Calculated properties

added Ir atom in a-Ta2O5, charge -1, Fermi level at mid-gap, mean over cells' lowest sites | r²SCAN+rVV10 on r²SCAN geometries (remark: not checked against measurements; a learned potential made the glass) | solution energy (against bulk Ir) 3.78 eV | solution energy (against a free Ir atom) -3.80 eV
In-Ga-Zn oxide (amorphous, 2:1:2 metal atomic ratio), O atom (bonded to 3 In at 2.06 to 2.16 Å), defect-free, quenched sample 7 | r²SCAN with semicore states (remark: such values missed their lab check; a learned potential made the glass) | quadrupole coupling C_Q of ¹⁷O 4.01 MHz
a-InZnO (In:Zn = 1:3), Zn atom (bonded to 4 O and 1 H; to 5 O without the defect; 2.04 Å from the defect) at an O vacancy holding one H (charge +1; as H on metal; the missing O was bonded to 1 In and 3 Zn; nearest metals Zn at 1.7 Å, Zn at 2.2 Å, In at 2.2 Å, Zn at 2.5 Å and Zn at 3.2 Å) | r²SCAN (remark: such values missed their lab check; a learned potential made the glass) | quadrupole coupling C_Q of ⁶⁷Zn -9.3 MHz | field-gradient asymmetry η 0.76
a-GaZnO (Ga:Zn = 1:2), Zn atom (bonded to 4 O; 3.64 Å from the defect) at an O vacancy (charge 0; the missing O was bonded to 1 Ga and 2 Zn; nearest metals Zn at 1.3 Å, Ga at 1.6 Å, Zn at 2.2 Å, Zn at 3.4 Å and Ga at 3.4 Å) | LAK on r²SCAN geometries (remark: such values missed their lab check; a learned potential made the glass; the sign means little, as η is near 1) | quadrupole coupling C_Q of ⁶⁷Zn 18.2 MHz
gas-phase reaction In(Me-amd) + H2O → In(OH) + HMe-amd, Me-amd: N,N'-dimethylacetamidinato | ωB97M-V//PBE0-D3(BJ) (remark: not checked against measurements) | Gibbs energy of reaction at 298 K and 1 bar 8 kJ/mol | Gibbs energy of reaction at 500 K and 1 bar 3 kJ/mol | Gibbs energy of reaction at 700 K and 1 bar -2 kJ/mol
α-cristobalite SiO2(101) with 4.9 single silanols per nm², reaction O-BEt2* + NH3 → O-BEt(NH2)* + C2H6 (co-reactant's ligand exchange; following O-H* + BEt3 → O-BEt2* + C2H6; the grafted B is bonded to one O of the surface), 1.63 nm² cell | transition-state theory on r²SCAN+rVV10 (remark: this method missed its lab check on barriers) | log10 of the rate of crossing the barrier in s⁻¹ (from the gas at 1 Torr, per free site, 100 °C) -6.7 | log10 of the rate of crossing the barrier in s⁻¹ (from the gas at 1 Torr, per free site, 200 °C) -5.0 | log10 of the rate of crossing the barrier in s⁻¹ (from the gas at 1 Torr, per free site, 300 °C) -3.9 | log10 of the rate of crossing the barrier in s⁻¹ (from the gas at 1 Torr, per free site, 400 °C) -3.2 | log10 of the rate constant of crossing the barrier in s⁻¹ (from the adsorbed state, 100 °C) -6.3 | log10 of the rate constant of crossing the barrier in s⁻¹ (from the adsorbed state, 200 °C) -2.5
H loss from adsorbed CoH(PF3)4 to give Co(PF3)4* and H* on the Co/Si termination of CoSi(100) after preadsorption of 3.8 I atoms nm⁻², 1.56 nm² cell | r²SCAN+rVV10//rev-vdW-DF2 (remark: the same calculation in rev-vdW-DF2 missed its lab check on clean surfaces' barriers; the search may have missed a lower arrangement of the layer; any barrier to entering the layer is left out; the slab's lower magnetic state isn't used) | energy of the transition state relative to the gas-phase reactant -0.08 eV
ZrO2:(Sr,Nb) in the polar Pca2₁ phase, on 6.25% and 12.5% of cation sites respectively, stress-free, one quasi-random Zr26Nb4Sr2O64 cell, single domain, axis 1 the long one and 3 along the polarization as counted from fluorite | LDA (remark: not checked against measurements) | piezoelectric constant d33 -1.9 pm/V | piezoelectric constant d31 -1.4 pm/V | piezoelectric constant d32 -4.5 pm/V | piezoelectric constant d15 -0.5 pm/V | piezoelectric constant d24 14.5 pm/V | piezoelectric constant d33,f of a clamped film (along c) -3.83 pm/V
pyridine adsorbed on Si(111), with one F on each top Si atom, coverage 0.87 per nm², intact | HSE06-D3//r²SCAN+rVV10 (remark: not checked against measurements; an idealized termination) | adsorption energy (negative if bound) -0.38 eV
the reaction cyclo[CCCH2CH2CCHCH2CH2]* → cyclo[CCCH2CH2CCCH2CH2]* + H* on Ir(100) | harmonic transition-state theory on r²SCAN+rVV10//rev-vdW-DF2 (remark: the same calculation in rev-vdW-DF2 missed its lab check on barriers) | log10 of the forward rate constant in s⁻¹ (200 °C) 11.9 | log10 of the forward rate constant in s⁻¹ (300 °C) 12.1 | log10 of the forward rate constant in s⁻¹ (400 °C) 12.2 | log10 of the backward rate constant in s⁻¹ (300 °C, per site at unit coverages) 6.4
N_O near the Al2O3/Al0.25Ga0.75N(0001) interface, 1.7 Å into the amorphous Al2O3 from interface 2, the N face, (000-1), of Al0.25Ga0.75N against Al2O3, at a site bonded to 3 Al | HISS (remark: one site in one model; the defect moves or rebonds away from this site; the same calculation in HSE06 missed its lab check) | effective correlation energy U (charge 0) 1.07 eV
gas-phase electron-impact dissociative ionization Zn(SiCl3)Cl + e⁻ → Cl⁺ + Zn(SiCl3) + 2e⁻ | CCSD(T)//ωB97X-D3(BJ) (remark: not checked against measurements) | thermochemical threshold energy at 0 K 17.45 eV
ordered Hf0.5Zr0.5O2 (space group Pc, monoclinic), O interstitial (O(i)), net spin 0 μB at charge +2 and 1 μB at charge +1, in a metastable form at charge +1 | HISS (remark: one charge is never the lowest (negative U); this method missed its lab check) | transition level above valence band (+2/+1) 2.12 eV | transition level below conduction band (+2/+1) 4.38 eV
amorphous In-Ga oxide (In:Ga = 2:1), O atom (bonded to 3 In and 1 Ga; 3.24 Å from the defect) at an O vacancy (charge 0; the missing O was bonded to 2 In and 1 Ga; nearest metals Ga at 1.6 Å, In at 2.0 Å, In at 2.6 Å, In at 3.1 Å and In at 3.4 Å) | r²SCAN (remark: not checked against measurements; a learned potential made the glass; with the core hole its sign may differ) | initial-state O 1s binding-energy shift (relative to its element's mean in the defect-free film) 0.24 eV | initial-state O 1s binding-energy shift (relative to the same atom without the defect) -0.06 eV
regular lanthanum-oxygen bond near the interface of amorphous La2O3 on amorphous SiO2, 0.1 Å into the amorphous SiO2 from interface 1, total charge 0, reaction: La-O + H2O → La-OH + H-O | HSE (remark: one path at one site in one model; the bonds that change differ from those named; not checked against measurements) | energy of the initial state relative to the neutral site alone and H2O in the gas -0.51 eV | energy of the transition state relative to the neutral site alone and H2O in the gas 2.27 eV | energy of the final state relative to the neutral site alone and H2O in the gas 2.06 eV
reaction Ru(dmbd)(CO)3* → Ru(dmbd)(CO)2* + CO* on Ru(0001) precovered with 3.8 CO per nm², 1.59 nm² cell, dmbd: 2,3-dimethylbutadiene | r²SCAN+rVV10//rev-vdW-DF2 (remark: the same calculation in rev-vdW-DF2 missed its lab check on clean surfaces' barriers; a ligand is bound by another atom than usual; an adsorbed state may be short-lived) | activation barrier from the adsorbed reactant 0.38 eV
freestanding (001)-oriented monoclinic HfO2 (P21/c) thin film with a thickness of 6 cation layers, 2×1 cell, bare, doped with 2 Lu for Hf and 1 O vacancy per 53 Å² cell, dopants in the outermost cation layer | LDA on r²SCAN+rVV10 geometries (remark: the same calculation in r2SCAN+rVV10 missed its lab check) | segregation energy from the film's middle (negative if favorable) -1.031 eV per Lu
hydroxylated monoclinic ZrO2(-111) surface (4.5 bridging OH/nm²), N atom (in C12H29N3Ta; bonded to 2 C and Ta; N-C 1.47 to 1.48 Å, N-Ta 2.03 Å) of the adsorbed product of the step O-H* + Ta(NtBu)(NEt2)3 → O-Ta(NtBu)(NEt2)2* + HNEt2, coverage 0.75 per nm² | r²SCAN on r²SCAN+rVV10 geometries (remark: the product may have lower forms) | Bader charge of N (ground state) -1.29 e | Bader charge of N (with the core hole, counting its charge) -1.20 e | adsorbate's gain of Bader electrons with the core hole (which overstates the charge transfer) 0.22
a Ge dangling bond (backed by three Ge) with added F near the interface of GeO2 on Ge(001), 1.4 Å into the Ge from interface 2 | r²SCAN (remark: one site in one model; the site was built around H, so may be tight; a lower structure may be missing; not checked against measurements) | binding energy (positive if bound) relative to interstitial F 7.5 Å into the Ge (Fermi level at the VBM of Ge) 1.50 eV | binding energy (positive if bound) relative to interstitial F 7.5 Å into the Ge (Fermi level at mid-gap of Ge) 1.24 eV | binding energy (positive if bound) relative to interstitial F 7.5 Å into the Ge (Fermi level at the CBM of Ge) 0.97 eV
initially bare amorphous InGaZnO4, then modified (added HCl: 7.7 per nm²), recoil ejection of GaCl from the surface, kick along the outward normal to the group GaCl as a whole with ligands that it shared with its neighbours, which has 3 Ga-O, 1 Ga-Cl and 1 Cl-Zn bonds to the surface and whose Ga lies 4.11 Å below the highest atom, 1.16 nm² cell at 0 K, one trajectory after a recoil of 12.54 eV | r²SCAN molecular dynamics (remark: may be off, as the trajectory didn't conserve energy well; a learned potential made the glass) | gain in potential energy (at 380.26 fs) 9.06 eV | gain in potential energy (at 441.58 fs) 8.25 eV
anation of [Rh(H2O)6]³⁺ by C2H2N3⁻ in aqueous medium to yield [Rh(C2H3N3)(OH)(H2O)4]²⁺ and H2O, ligand, in any protonation state: 1,2,4-triazole | ωB97M-V/SMD//B3LYP-D4 with 12 explicit outer waters (remark: this method missed its lab check; the method's mean absolute error on like measurements is 2.5 log units) | log10 of the binding constant at 25 °C 16.5 | standard Gibbs energy of reaction at 25 °C -94.2 kJ/mol
HfC (space group Fm-3m, cubic), Os interstitial (Os(i)) | RPBE on r²SCAN geometries (remark: not checked against measurements) | solution energy (against bulk Os) 9.09 eV
gas-phase dissociation MoCl5(thf)⁻ → MoCl4(thf) + Cl⁻, thf: tetrahydrofuran | ωB97M-V//ωB97X-D3(BJ) (remark: not checked against measurements; far from the other functionals) | dissociation energy at 0 K 2.09 eV
NH2/NH-terminated β-Si3N4(10-10) (4.5 NH2/nm², 4.5 NH/nm²), etch step (*N)3SiF + HCl(g) → (*N)2SiClF + *NH (HCl breaking the Si-N back bond), 1.32 nm² cell | RPBE//r²SCAN+rVV10 (remark: not checked against measurements; a proton is already shared or passed in the adsorbed state) | adsorption energy before reaction (negative if bound) -0.81 eV